DFT results

Q: What does WC give for LaZr2Ir2 (space group I4/mmm)?
A: The formation energy from the elements is -0.74 eV atom⁻¹.

Q: What does r2SCAN meta-GGA give for HgZnCd2SSe3 (space group Cm)?
A: The direction-averaged hole mass mh (harmonic mean) is 0.203 mₑ, the highest Γ-point phonon frequency of the simulation cell is 290.9 cm⁻¹ and the ΔH_mix relative to HgZn3SSe3 (Cm) and HgCd3SSe3 (Cm) is 2.999 meV per atom.

Task: estimate the MACE-MPA-0 (machine-learned potential) result for AgF3 (space group P6322).
Answer: lowest zone-center optical phonon frequency (negative if imaginary) 113.8 cm⁻¹

Task: estimate the MACE-MPA-0 (machine-learned potential) result for TiRhNiCu (space group Pmmm) (same cell size and shape as HfRhNiCu).
Answer: lowest zone-center optical phonon frequency (negative if imaginary) 130.6 cm⁻¹

Q: What does r2SCAN meta-GGA give for RuIr (space group P3m1)?
A: The a-axis lattice constant is 2.693 angstrom, the unit cell dimension c is 13.24 angstrom, the volumetric mass density is 17.56 g/cm³ and the average distance from each atom to its closest neighbor is 2.668 angstrom.

Task: estimate the HSE06 hybrid DFT result for CdHfN2 (space group R-3m).
Answer: calculated E_gap 1.48 eV

Q: What does PET-OMAD-S (machine-learned potential) give for CuAl3Sb2Te2 (space group P-4m2) (remark: without LO-TO splitting)?
A: The highest optical phonon frequency at Γ is 343 cm⁻¹.

Task: estimate the DFT (PBEsol) result for Ba2SrSiCl2 (space group Immm) (remark: doubtful: it relaxed to a cell whose proportions differ from the given one's by over 8%).
Answer: density of states within about 0.4 eV of the Fermi energy 0.387 states/eV per atom